We ran HSE06 hybrid DFT on oxygen vacancy in amorphous tin–zinc oxide (Sn:Zn atomic ratio 1:1) (mean over sites, Fermi level at the conduction band minimum, against ½O2) (remark: a learned potential made the glass; not checked against measurements; some of its traps are shallow in r2SCAN, and may ionise in a larger cell) and found that its formation energy at charge 0 is 3.12 eV. We ran HISS on interstitial H near the interface of Si2N2O on Si(001) (8.4 Å into the Si from interface 1, bonded to 2 Si at charge +1, bonded to 1 Si at charge -1, Fermi level at the VBM of Si, against H2 molecules) (remark: one site in one model; not checked against measurements) and found that its formation energy of the defect with charge q = +1 is 0.62 eV, its formation energy of the defect with charge q = 0 is 1.86 eV and its formation energy of the defect with charge q = -1 is 2.85 eV. When extra In atom at an interstitial site near the amorphous HfO2/amorphous InGaZn4O7 interface (2.7 Å into the amorphous HfO2 from interface 1, bonded to 5 O at charge +3, bonded to 2 Hf + 3 O at charge +1, Fermi level at the VBM of amorphous InGaZn4O7, against tetragonal In) is calculated with HSE06 hybrid DFT (remark: one site in one model; not converged with the cell's size; a hybrid's energy for a metal is a doubtful reference; not checked against measurements), the formation energy of the defect with charge q = +3 is -8.43 eV and the formation energy of the defect with charge q = +2 is -3.77 eV. When a single Si vacancy in the near-interface region of Si3N4 on (001)-oriented Si (in Si, 2.5 Å from interface 1, site coordinated by 4 Si, EF at the Si VBM, chemical potential referenced to Si) is calculated with HISS (remark: one site in one model; includes a wider rearrangement of the stack; its rebonding leaves an atom further out short of a bond; not converged with the cell's size; not checked against measurements), the formation energy of the defect with charge q = 0 is 3.33 eV and the formation energy of the defect with charge q = -2 is 5.54 eV.